Calculated properties

| compound | symmetry | system | functional | remark | result |
|---|---|---|---|---|---|
| w-aluminium nitride | - | gold interstitial (Au_i), net charge +1 e | HSE06 | rough, as an atom is too loosely held to be harmonic | bond-stretching force constant k between Au and its nearest N neighbor 22.5 eV/Å²; radial Au–N force constant kr (2nd closest neighbouring N atom) 13.1 eV/Å²; bond-stretching force constant k between Au and its nearest Al neighbor 14.6 eV/Å²; radial Au–Al force constant kr (2nd closest neighbouring Al atom) 9.5 eV/Å² |
| bilayer of GaSe-type Ga2SSe (S-Ga-Ga-Se from the bottom) on GaSe in AbbA BccB stacking | - | anion positions in capital letters, lowest plane first, strained to remove the lattice mismatch | rev-vdW-DF2 with spin-orbit coupling | not checked against measurements | E_VBM − E_vac (top-side vacuum, k at 0.14 of Γ→K) -5.565 eV; VBM weight on layer 1 from the bottom 64 %; VBM weight on layer 2 from the bottom 36 %; CBM energy at the Γ point referenced to the top-surface vacuum level -4.203 eV; CBM weight on layer 1 from the bottom 13 %; CBM weight on layer 2 from the bottom 87 % |
| amorphous indium gallium zinc oxide with an atomic ratio of In:Ga:Zn = 3:2:1 | - | In atom (bonded to 5 O at 2.08 to 2.20 Å), quenched sample no. 4, free of defects | r2SCAN | such values missed their lab check, which had only other elements; a learned potential made the glass | nuclear quadrupole interaction constant C_Q(¹¹⁵In) 156 MHz; quadrupolar asymmetry parameter ηQ 0.76 |
| a-In-Ga-O (cation ratio In:Ga = 2:1) | - | O atom (bonded to 3 In and 1 Ga; to 2 In and 1 Ga without the defect; 2.68 Å from the defect) at interstitial H (charge -1; as H on metal; nearest metals In at 1.7 Å, Ga at 2.6 Å, In at 2.8 Å, In at 3.0 Å and In at 3.4 Å) | HSE06 on r²SCAN geometries | such values missed their lab check; a learned potential made the glass; usually not the lowest form at this charge; includes a lasting rearrangement of the glass | ¹⁷O quadrupole coupling constant (C_Q) 4.05 MHz |
| rutile GeO2 | P42/mnm | As on Ge's site, net spin 1 μB at charge 0 and 0 μB at charge -1 | HSE06 | one charge is never the lowest (negative U); such barriers missed their lab check, and real ones can be far lower | classical e⁻ capture barrier (CCD curve crossing, q_initial = 0) 0.12 eV; classical hole trapping barrier from configuration-coordinate potential energy curves, defect charge -1 before capture 1.28 eV |
| the gas-phase reaction [RhCl(CO)2]2 → 2 RhCl(CO)2 | - | - | a collision-limit estimate on CCSD(T)//PBE0-D3(BJ) | not checked against measurements | upper-limit estimate of log10(k∞ / s⁻¹) at T = 200 °C -8.8; upper-limit estimate of log10(k∞ / s⁻¹) at T = 300 °C -3.8; upper-limit estimate of log10(k∞ / s⁻¹) at T = 400 °C -0.2 |
| molybdenum | Im-3m, #229 | W-F complex (substitutional W and off-center substitutional F on two Mo sites), cell with 108 lattice sites, actual separation 3.44 Å, nominal site separation 2.73 Å, no bridging host atom, F 5-fold coordinated to Mo | r2SCAN | - | change in relaxation volume upon pair formation -0.1 Å^3; largest displacement among the host lattice atoms 0.08 Å; partial charge on tungsten from Bader analysis -0.12 e; nearest W–Mo separation 2.72 Å; off-centre shift of tungsten relative to its lattice site 0.01 Å; partial charge on fluorine from Bader analysis -0.79 e |
| Si0.5Ge0.5(100)-(2×1), with one H on each dimer atom, then modified (H replaced by Cl: 0.8 per nm²) | - | recoil ejection of Cl from the surface, kick along the outward normal to the Cl atom, which has 1 Cl-Si bond to the surface and is outermost, 1.22 nm² cell at 0 K | r²SCAN molecular dynamics | not checked against measurements | estimated outward kinetic energy Ek retained by the chlorine atom after ejection by a recoil of 4.978 eV 0.15 eV; estimated outward kinetic energy Ek retained by the chlorine atom after ejection by a recoil of 6.13 eV 1.50 eV |
| decomposition of AlH(CH3)2* to AlH(CH3)* + CH3* on acac-covered Al/Ni-terminated NiAl(110) at 2.4 acac/nm² | - | 1.64 nm² cell, acac: acetylacetonate | RPBE//rev-vdW-DF2 | - | activation energy of the reverse reaction from the separately adsorbed products 0.64 eV; transition-state level on the energy profile, with the gas-phase reactant as zero 0.16 eV |
| cubic diamond (carbon) | - | boron–magnesium complex (B_C–Mg_C), charge 0, spin 1/2, about Cs symmetry, nucleus: B with 3 C at 1.52 Å and 1 Mg at 1.88 Å, part of the defect, 3.24 Å from the atom with the most spin | PBEsol on HSE06 geometries | - | a_iso(¹¹B) -3.62 MHz; dipolar hyperfine coupling T of ¹¹B (A∥ = a_iso + 2T) 0.53 MHz; boron-11 quadrupole coupling constant (QCC) 4.58 MHz; Voronoi atomic spin population ρ 0.000 electrons |
| a-In-Zn-O (cation ratio In:Zn = 1:5) | - | O atom (bonded to 2 In and 2 Zn; 2.95 Å from the defect) at an O vacancy holding one H (charge +1; as H on metal; the missing O was bonded to 2 In and 2 Zn; nearest metals Zn at 2.0 Å, Zn at 2.0 Å, In at 2.2 Å, In at 2.9 Å and Zn at 3.2 Å) | r2SCAN | not checked against measurements; a learned potential made the glass; without the cell's charged background, about 0.2 eV higher per unit of positive charge; with the core hole its sign may differ | O 1s binding energy shift in the initial-state approximation, relative to the O mean in the pristine film 0.16 eV; ΔEB(O 1s, initial state) with respect to the same site in the defect-free cell 0.20 eV |
| the gas-phase protolysis PtH(CH3)2Cp + H2 → PtH2(CH3)Cp + CH4 | - | - | r²SCAN-D4//ωB97X-D3(BJ) | the same calculation in ωB97M-V missed its lab check on transition metals' reaction enthalpies | enthalpy change of the reaction at 298 K -76.0 kJ/mol |
| vitreous GeSe | - | reaction Ge-Ge + HF → Ge-F + H-Ge of one molecule with one Ge-Ge bond, at one 2.59 Å bond picked for a low transition state, with the attacked Ge bonded to 2 Se and 1 Ge, and the leaving Ge to 3 Se and 1 Ge at angles of 107°, 116° and 122° to the bond, at the transition state | r²SCAN+rVV10 | a learned potential made the glass | Bader atomic charge Q of the attacked germanium centre 0.80 e; QTAIM charge of the leaving Ge atom 0.63 e; net atomic charge of the molecule's F from Bader analysis -0.81 e; partial charge (Bader) on the transferred H 0.74 e |
| baddeleyite-type hafnium(IV) oxide | - | sulfur–tin complex (S_O–Sn_Hf), charge +2, on the O site with 3 Hf at 2.04 to 2.14 Å, atom: Hf with 6 O at 2.02 to 2.27 Å and 1 S at 2.48 Å, 2.3 Å from the defect | r2SCAN | - | ground-state Bader charge of Hf 2.55 e; shift in the QTAIM atomic charge of Hf from its value in the defect-free crystal -0.10 e |
| cubic Y2O3 | Ia-3 | Au migration by the interstitial mechanism, path: the lowest for long-range travel, charge -1 | PBEsol | a rival form or path lies close; not checked against measurements | ΔP_min, lowest principal value of the transition-state elastic dipole tensor less the orientational average of the ground-state one (P > 0 for expansion) -8.6 eV; middle principal value of the elastic dipole difference between the transition state and the orientational average of the ground state, positive for expansion -3.7 eV; largest eigenvalue of ΔPij = Pij(saddle) − ⟨Pij(ground state)⟩ averaged over orientations (positive for lattice expansion) 4.9 eV |
| rutile tin(IV) oxide | - | substitutional scandium impurity at the tin site (Sc_Sn), charge +1, spin 1, about C2v symmetry, nucleus: O with 2 Sn at 2.18 Å and 1 Sc at 2.27 Å, with the most spin, mean of 2 alike | HSE06 | - | a_iso(¹⁷O) -25.6 MHz; electron–nuclear dipolar coupling constant T for ¹⁷O (A∥ = A_iso + 2T) -65.4 MHz; CQ(¹⁷O) -13.8 MHz; electric field gradient asymmetry parameter 0.32; Voronoi atomic spin population ρ 0.896 electrons; s-projected spin magnetization within the atom's PAW sphere 0.013 electrons |
| NiGa intermetallic | Pm-3m, #221 | (1 1 1) facet, complementary Ga and Ni terminations from cleaving a 0.83 Å interplanar gap, 16.6 Å slab, geometry optimized with 1×1 periodicity | r2SCAN | - | WF (on the side cut with Ga outermost) 4.7 eV; WF (on the side cut with Ni outermost) 4.6 eV |
| wurtzite BeO | P63mc | F on O's site next to F on O's site, charge 0 | r2SCAN | leaves out electrons in basins with no nucleus | q_Bader(O) for one atom 3.9 Å from the defect center -1.74 e; q_Bader(Be) for one atom 3.9 Å from the defect center 1.71 e; q_Bader(O) for one atom 4.0 Å from the defect center -1.71 e |
| vacuum-separated Hf0.5Zr0.5O2 (101) slab containing 6 cation planes and constructed from the tetragonal structure (space group P42/nmc) | - | indexed on a 3.6 × 3.6 × 5.2 Å cell, Hf and Zr in alternate planes, with 2 H2O taken up on each face, doped with 2 N for O and 1 O vacancy per 45 Å² cell, dopants in the second cation layer at the face with the higher vacuum level before doping | r²SCAN+rVV10 | not checked against measurements; includes a lasting rearrangement of the host; sensitive to the arrangement of H | mean Δ bond vector, doped vs undoped, cation layer 1 from the face with the higher undoped vacuum level 0.57 Å; mean Δ bond vector, doped vs undoped, cation layer 2 from the face with the higher undoped vacuum level 0.51 Å; mean Δ bond vector, doped vs undoped, cation layer 3 from the face with the higher undoped vacuum level 0.14 Å; mean Δ bond vector, doped vs undoped, cation layer 4 from the face with the higher undoped vacuum level 0.04 Å; mean Δ bond vector, doped vs undoped, cation layer 5 from the face with the higher undoped vacuum level 0.01 Å; mean Δ bond vector, doped vs undoped, cation layer 6 from the face with the higher undoped vacuum level 0.01 Å |
| molybdenum monocarbide | P-6m2, #187 | chromium diffusing by the vacancy mechanism, substitutional on the Mo site, paired with V_Mo | RPBE on r²SCAN geometries | not checked against measurements | vacancy–solute binding energy, positive for attraction 0.05 eV |
| amorphous-phase In2O3 | - | O atom (neighbours In at 2.11 Å (which has 5 O), In at 2.15 Å (5 O), In at 2.19 Å (6 O)), quenched structure 7, no defects, broadening of 1 eV, energy axis shifted so the ZnO peak matches experiment | r²SCAN with a full core hole | such values missed their lab check; a learned potential made the glass | O K-edge absorption onset at a cross section of 0.25 Mb 531.07 eV; O K-edge XAS centroid (528–548 eV) 538.39 eV; 1st peak energy in O K-XANES (of 2 peaks) 532.8 eV; O K-edge NEXAFS peak energy (2nd peak out of 2) 537.0 eV |
| bare GaN(10-10) | - | reaction ZnEt2 → ZnEt* + Et* (dissociative adsorption), computational cell spanning 0.99 nm^2 | r²SCAN+rVV10 | - | ΔZPE of reaction from the separated reactants to the product 0.04 eV |
| iridium | Fm-3m, #225 | Cl adatom on the (111) surface, (1×1) (332) vicinal, B step (close-packed, triangular microfacet), w = 12.5 Å, step-site Cl with 1 + 1 Ir neighbours (edge + terrace), Cl spacing along the step 8.1 Å | PBEsol | - | height relative to the unrelaxed step edge 0.21 Å; lateral offset from the unrelaxed step edge toward the lower terrace 2.35 Å; nearest Cl–Ir separation 2.40 Å |
| Zn2SnO4 (P4122) with Mo/(Mo+Zn) = 3.12% (7.7×10²⁰ cm⁻³) | - | ordered neutral dopants, site CN = 6 (O neighbors), undoped-host lattice (r2SCAN), w/o SOC | TASK on r²SCAN geometries | not checked against measurements | zone-folding-corrected Fermi velocity ratio vF(doped)/vF(undoped band) 0.98; spectral weight of the unfolded band at the Fermi surface 99 %; fraction of the band's weight on molybdenum at the Fermi surface 0.7 %; fraction of the band on the replaced host atom prior to doping, at the Fermi surface 0.5 % |
| H/Ge(100)-(2×1) with H-Ge-Ge-H dimers | - | etch step (*Ge)2(*GeH)GeBr + H2O(g) → (*Ge)2GeBr(OH) + *GeH2 (H2O breaking the Ge-Ge dimer bond), lateral cell size: 1.28 nm² | r²SCAN+rVV10 | - | r(Ge–O) (newly formed bond, product) 1.80 Å; r(Ge–H) (newly formed bond, product) 1.53 Å |
| amorphous indium gallium zinc oxide with an atomic ratio of In:Ga:Zn = 3:1:2 | - | In atom (bonded to 5 O and 1 H; to 6 O without the defect; 1.88 Å from the defect) at an O vacancy holding two H (charge 0; as two H on metals; the missing O was bonded to 1 In and 2 Zn; nearest metals Zn at 2.0 Å, In at 2.0 Å, Zn at 2.3 Å, In at 3.2 Å and Ga at 3.5 Å) | LAK on r²SCAN geometries | such values missed their lab check, which had only other elements; a learned potential made the glass | nuclear quadrupole interaction constant C_Q(¹¹⁵In) -205 MHz |
| monoclinic ZrO2 | P21/c | Te on O's site, charge +1, spin 1/2, on the O site with 3 Zr at a mean 2.09 Å, about C1 symmetry, nucleus: O with 3 Zr at 2.05 to 2.18 Å, 3.24 Å from the atom with the most spin | r²SCAN on HSE06 geometries | this charge is never the stable one; in a test radical the isotropic part was over 25% off the all-electron value | a_iso(¹⁷O) -7.26 MHz; electron–nuclear dipolar coupling constant T for ¹⁷O (A∥ = A_iso + 2T) -2.78 MHz |
| gas-phase dissociative attachment (e + As(NCO)3 → NCO⁻ + As(NCO)2) | - | - | CCSD(T)//ωB97X-D3(BJ) | not checked against measurements | thermochemical threshold Eth(0 K) -0.24 eV |
| gas-phase protolysis Ru(CH3)Cp(CO)2 + N2H4 → Ru(NH2NH)(CH3)(CO)2 + CpH | - | - | transition-state theory with Eckart tunneling on PBE0-D3(BJ)//ωB97X-D3(BJ) | the same calculation in ωB97M-V missed its lab check on rates | log₁₀ of the rate coefficient in cm³ molecule⁻¹ s⁻¹ at 100 °C in the high-pressure limit -27.9; log₁₀ of the rate coefficient in cm³ molecule⁻¹ s⁻¹ at 200 °C in the high-pressure limit -24.9; log₁₀ of the rate coefficient in cm³ molecule⁻¹ s⁻¹ at 300 °C in the high-pressure limit -23.1; log₁₀ of the rate coefficient in cm³ molecule⁻¹ s⁻¹ at 400 °C in the high-pressure limit -21.9 |
| Mg/Zr co-substituted AlN in the layered hexagonal phase, kept flat, with cation-site fractions of 16.7% and 16.7%, respectively | - | εxx = εyy = +1% referred to the wurtzite phase's (0001) plane, one SQS realization, Al32Mg8Zr8N48 | r2SCAN | not checked against measurements | energy above the wurtzite film 202.5 meV per formula unit |
| clean (10-10) face of ZnO in the wurtzite structure | - | etch step *Zn + *OH + HBr(g) → *Zn-Br + H2O(g) (HBr turning OH into H2O; once the site has reacted with 1 HBr), lateral cell size: 1.34 nm² | r²SCAN+rVV10 | - | Δμ⊥ per cell (outward positive, post-step minus pre-step surface, any gas product gone) -0.12 e Å |
| divanadium nitride | P-31m, #162 | substitutional gallium impurity at the vanadium site (Ga_V) | r2SCAN | - | partial charge on gallium from Bader analysis 0.31 e; Ga site moment, m(Ga) 0 μB; Ω_rel 2.7 Å^3; nearest Ga–N separation 2.12 Å; nearest Ga–V separation 2.63 Å |